Computed values

Rb$_2$Os$_2$O$_9$ in P1 was studied in HSE06, where its calculated smallest direct band-gap energy E$_g$,dir equals 2.78 eV.

Within HSE06, ZnGa$_2$SnN$_4$ in Cmc2$_1$ is found to have a calculated smallest direct band-gap energy E$_g$,dir of 2.05 eV and a calculated band gap including spin-orbit coupling of 2.05 eV.